Simulation summary

Ba3SrBi2S [Immm] / GGA-PBEsol / cell volume per atom: 41.2 Å^3/atom
Bi$_{2}$S$_{2}$Te [R$\bar{3}$m], ultrathin sheet, 3L / r2SCAN+rVV10 / valence band maximum below the vacuum level: 6.37 eV
ScNi$_{4}$Au intermetallic [F$\bar{4}$3m] / HISS / density of states within about 0.4 eV of the Fermi energy: 0.458 states/eV per atom
silver vanadium fluoride AgVF$_{6}$ [R$\bar{3}$], neutral Va$_{\mathrm{F}}$ defect, supercell size: 32 atoms / RS-DDH (remark: doubtful) / theoretical largest eigenvalue gap in the neighborhood of the Fermi level: 2.084 eV
Ta2AgF12 [P-1], sheet, 1 layer / LDA / density of states within about 0.2 eV of the Fermi energy: 0.379 states/eV per atom
titanium molybdenum nitride Ti$_{3}$MoN$_{4}$ [C2/m] / LDA / density of states within about 0.4 eV of the Fermi energy: 0.493 states/eV per atom
Ca$_{4}$PBr$_{5}$ [C2/m] / DD-r2SCANH / theoretical largest eigenvalue gap in the neighborhood of the Fermi level: 4.090 eV / theoretical gap between the highest occupied and lowest unoccupied levels: 4.090 eV
Sr$_{2}$ZnPAs [P2$_{1}$/m] / GGA-PBEsol / lowest optical-branch frequency at the BZ center (negative for an imaginary mode): 52.29 cm⁻¹
strontium calcium gallium germanide Sr$_{2}$CaGa$_{2}$Ge$_{2}$ [Immm], (010) surface plane, 11.6 Å thick film / optB88-vdW / work function: 3.51 eV
Sc14Hf14Ir20Pd [R3] / r²SCAN / density of states within about 0.4 eV of the Fermi energy: 0.335 states/eV per atom
barium arsenide Ba$_{5}$As$_{2}$ [C2/c], (001) surface plane, 8.6 Å thick film / HSE (remark: doubtful: it includes the strain energy of another functional's geometry) / surface energy per unit area: 0.40 J/m²
Pb4Cd2Se5Te [P-3m1], (10-10) surface, 3.7 Å film / HSE / theoretical E$_{g}$ (direct): 1.683 eV
BaLa2FeS5 [I4/mcm], Cr substituting for Fe, 1 in 4 / GGA-PBEsol (remark: doubtful: it relaxed to a cell whose proportions differ from the given one's by over 8%) / total spin magnetic moment of the cell: 14 μ_B / maximum local spin moment: 2.972 μ_B
scandium zirconium oxide Sc$_{2}$ZrO [Cmmm], (100) surface plane, 9.5 Å thick film / r2SCAN+D3(BJ)-ATM / work function: 3.54 eV
scandium indium sulfide Sc$_{8}$InS$_{4}$ [I4/m] / PET-OMat-S (machine-learned potential) / cell volume per atom: 20.9 Å^3/atom
Cd7Se3Te4 [P1], Br substituting for Te (site 2 of 4), 1 in 8 / optB88-vdW (remark: doubtful: it includes the strain energy of another functional's geometry) / energy of substitution: -0.16 eV